Simulation summary

With HSE, we obtain for N on O's site next to Zn on In's site in bixbyite In2O3 [Ia-3] (charge -1, spin 1/2, on the In site with 6 O at a mean 2.19 Å, about C1 symmetry, nucleus: In with 5 O at 2.15 to 2.28 Å and 1 N at 2.16 Å, 2.16 Å from the atom with the most spin) (remark: the isotropic part lacks core polarization) a ¹¹⁵In isotropic hyperfine constant of -191 MHz and an axial hyperfine parameter b for indium-115 (with A∥ = a + 2b) of -3.76 MHz.
Calculations on P-site S neighboring P-site O in ZB indium monophosphide (charge +1, spin 1/2, about Cs symmetry, nucleus: In with 1 O at 2.31 Å and 3 P at 2.56 to 2.58 Å, 3.73 Å from the atom with the most spin) with PBEsol on HSE06 geometries (remark: this charge is never the stable one; the isotropic part lacks core polarization) yield a ¹¹⁵In isotropic hyperfine constant of 338 MHz and an axial hyperfine parameter b for indium-115 (with A∥ = a + 2b) of 19.7 MHz.